Compound, System, Method, Remark, Result
"Zn-O bond-breaking reaction between HF and Zn(OH)(H2O)2-OZn(OH)(H2O)2 in water (model cluster for oxides of In, Ga, Zn or Sn, including IGZO and ITO)", "3 further explicit waters, etchant at 1 mol/L, an alternative to the lowest path found, a path on which the metal first binds the new group", ωB97M-V/SMD//B3LYP-D4, "this method missed its lab check; the metal has fewer neighbors than in many solids, so may react far more easily than its film; the metal may hold too few waters; ωB97M-V's barriers on metals are below measured ones; forms with a further bridge, which can be much lower, were left out", Gibbs free energy barrier at 25 °C (largest rise from the reactants or any preceding minimum) 39.6 kJ/mol
the aqueous cleavage of the Si-O bond of Si(OH)2F-OSiH3 (a cluster model of SiO2) by F⁻ with NH4⁺, "3 further explicit waters, etchant at 1 mol/L, its parts already together, associative path", ωB97M-V/C-PCM//B3LYP-D4, this method missed its lab check, Gibbs free energy barrier at 25 °C (largest rise from the reactants or any preceding minimum) 57.5 kJ/mol; log10(k_Eyring/s⁻¹) per bond at 25 °C with 1 mol/L pre-associated etchant 2.7
rupture of the B–O bond of B(OH)2-OSi(OH)3 (a molecular model of borosilicate glass) by the OH⁻ anion in water, "3 further explicit waters, etchant at 1 mol/L, associative path", r2SCAN-D4/SMD//B3LYP-D4, this method missed its lab check, Gibbs free energy barrier at 25 °C (largest rise from the reactants or any preceding minimum) 41.6 kJ/mol; log10 of the pseudo-first-order Eyring rate constant per bond in s⁻¹ at 25 °C and 1 mol/L etchant 5.5
hydrolytic cleavage of the germanium–oxygen bond of the GeO2 model compound GeCl(OH)2-OGeH3 by H3O⁺ in aqueous acid, "3 further explicit waters, etchant at 1 mol/L, an alternative to the lowest path found, associative path", r2SCAN-D4/SMD//B3LYP-D4, this method missed its lab check, Gibbs free energy barrier at 25 °C (largest rise from the reactants or any preceding minimum) 53.1 kJ/mol
splitting of SiF3-OGe(OH)3 (model cluster for the oxide of SiGe) at its Si–O bond by HF together with H3O⁺ in aqueous medium, "3 further explicit waters, etchant at 1 mol/L, its parts already together, associative path", PBE0-D3(BJ)/SMD//B3LYP-D4, this method missed its lab check, Gibbs free energy barrier at 25 °C (largest rise from the reactants or any preceding minimum) 39.8 kJ/mol; log10(k_Eyring/s⁻¹) per bond at 25 °C with 1 mol/L pre-associated etchant 5.8
the aqueous cleavage of the B-O bond of BF2-OSi(OH)3 (a cluster model of borosilicate glass) by F⁻, "3 further explicit waters, etchant at 1 mol/L, associative path", r2SCAN-D4/SMD//B3LYP-D4, this method missed its lab check; a lower path may exist, "activation free energy at 25 °C (largest rise from the reactants or any earlier minimum, on or off the pathway) 132.5 kJ/mol; log10 of the pseudo-first-order Eyring rate constant per bond in s⁻¹ at 25 °C and 1 mol/L etchant -10.4"
H2SO4-mediated Si–O bond scission in the SiO2 model cluster Si(OSiH3)2F-OSiH3 in water, "3 further explicit waters, etchant at 1 mol/L, its parts already together, associative path", r2SCAN-D4/SMD//B3LYP-D4, this method missed its lab check, Gibbs free energy barrier at 25 °C (largest rise from the reactants or any preceding minimum) 74.7 kJ/mol; log10(k_Eyring/s⁻¹) per bond at 25 °C with 1 mol/L pre-associated etchant -0.3
the aqueous cleavage of the Si-Si bond of SiH2-SiH2 in the ring SiH2(SiH2)5 (a cluster model of amorphous silicon) by OH⁻, "3 further explicit waters, etchant at 1 mol/L, associative path", LC-ωPBE-D3(BJ)/SMD//B3LYP-D4, this method missed its lab check, Gibbs free energy barrier at 25 °C (largest rise from the reactants or any preceding minimum) 67.7 kJ/mol; log10 of the pseudo-first-order Eyring rate constant per bond in s⁻¹ at 25 °C and 1 mol/L etchant 0.9
the aqueous cleavage of the Si-O bond of SiF3-OSiH3 (a cluster model of SiO2) by water (helped by HF), "3 further explicit waters, etchant at 1 mol/L, an alternative to the lowest path found, associative path", ωB97M-V/C-PCM//B3LYP-D4, this method missed its lab check, Gibbs free energy barrier at 25 °C (largest rise from the reactants or any preceding minimum) 54.9 kJ/mol
the aqueous cleavage of the Ga-Sb bond of Ga(OH)2(H2O)-SbH2 (a cluster model of GaSb) by OH⁻, "3 further explicit waters, etchant at 1 mol/L, hydrolysis", PBE0-D3(BJ)/SMD//B3LYP-D4, "this method missed its lab check; the metal has fewer neighbors than in many solids, so may react far more easily than its film; the metal may hold too few waters; ωB97M-V's barriers on metals are below measured ones", Gibbs free energy barrier at 25 °C (largest rise from the reactants or any preceding minimum) 75.5 kJ/mol; log10 of the pseudo-first-order Eyring rate constant per bond in s⁻¹ at 25 °C and 1 mol/L etchant -0.4
"Nb-N scission by H3PO4 at an oxidized Nb nitride surface (aqueous, cluster model NbO(OH)2-NHNbO(OH)2)", "3 further explicit waters, etchant at 1 mol/L, a path on which the metal first binds the new group", PBE0-D3(BJ)/SMD//B3LYP-D4, "this method missed its lab check; another path, with a much lower barrier, may be taken instead; the metal has fewer neighbors than in many solids, so may react far more easily than its film; the metal may hold too few waters; ωB97M-V's barriers on metals are below measured ones; forms with a further bridge, which can be much lower, were left out", Gibbs free energy barrier at 25 °C (largest rise from the reactants or any preceding minimum) 30.1 kJ/mol; log10 of the pseudo-first-order Eyring rate constant per bond in s⁻¹ at 25 °C and 1 mol/L etchant 7.5
scission of the Si-N bond of SiF3-NHSiH3 (a Si3N4 model cluster) by HF2⁻ in aqueous solution, "3 further explicit waters, etchant at 1 mol/L, an alternative to the lowest path found, associative path", DLPNO-CCSD(T)/CBS//B3LYP-D4 plus ωB97M-V/SMD solvation, this method missed its lab check; the vibrations don't confirm a saddle; ωB97M-V's Si-N barriers are far below those from measured etch rates, Gibbs free energy barrier at 25 °C (largest rise from the reactants or any preceding minimum) 26.6 kJ/mol